DFT results

## InP, Sc migration by the vacancy mechanism, zinc-blende, on In's site, paired with a vacancy of In, charge -3
r2SCAN results
remark: this method missed its lab check
barrier to long-range migration in 3D: 1.61 eV

## Bi$_{4}$ZrHf (P2/m)
r²SCAN+rVV10 results
center-to-center distance between adjacent layers in the bulk: 8.76 Å
shortest interlayer contact distance d$_{min}$: 4.25 Å

## C$_{16}$H$_{6}$O$_{8}$Pb$_{2}$ (C2/m), missing C atom (v$_{\mathrm{C}}$), 4i Wyckoff site with reduced coordinates (0.2, 0, 0.66)
HSE06 results
remark: further charges may be stable
(0/+) CTL above the VBM: 0.22 eV
(0/+) CTL below the CBM: 3.03 eV
(−/0) CTL above the VBM: 3.08 eV
(−/0) CTL below the CBM: 0.17 eV

## VHfF$_{6}$ (C2/m), (100) surface, top layer half a layer of F, then 2 F and HfV, from the bulk band edges
HSE06 results
ionisation energy: 5.97 eV

## Al$_{5}$ZnV$_{6}$ (Immm), (123) surface, top layer Al5ZnV6, then Al5ZnV6
r2SCAN results
half the trace of the surface stress tensor (tensile positive): 1.4 N/m

## SrP7 (P21/c), (001) surface, ending in P over Sr, from the bulk band edges
HSE06 results
conduction band minimum below the vacuum level: 3.07 eV

## Bi$_{4}$GeTe$_{7}$ (P-3m1), (0001) surface, top layer Te, then Bi, Te and Ge, from the bulk band edges
HSE06 results
conduction band minimum below the vacuum level: 4.23 eV

## MAB phase AlMn$_{2}$B$_{2}$, (001) surface, top layer AlB$_{2}$, then 2 Mn and, on the other side, top layer 2 Mn, then AlB$_{2}$
r2SCAN results
mean surface excess energy per unit area: 2.62 J/m2
isotropic part of the mean tensile surface stress: 1.0 N/m

## InMg$_{2}$AgS$_{4}$ (I-42m), (001) surface, top layer half a layer of AgIn, then 2 S, from the bulk band edges
HSE06 results
ionisation energy: 7.50 eV

## Tm4O4(BO3)Cl (P21/c), Cl vacancy
r²SCAN with HSE06 band edges results
remark: further charges may be stable; 4f levels left out
(0/+) CTL above the VBM: 4.78 eV
(0/+) CTL below the CBM: 1.75 eV
(−/0) CTL above the VBM: 5.51 eV
(−/0) CTL below the CBM: 1.02 eV

## Rh$_{5}$RuY$_{6}$ (Cmmm), (010) surface, top layer Y$_{2}$Rh$_{2}$, then Y$_{2}$RuRh
r2SCAN results
E$_{vac}$ − E$_{F}$: 3.57 eV

## CuLaOSe (P4/nmm), neutral missing Se atom (v$_{\mathrm{Se}}$), selenium chemical potential at its upper limit
r2SCAN results
formation energy without structural relaxation: 3.64 eV
total magnetic moment change ΔM: 0.0 μB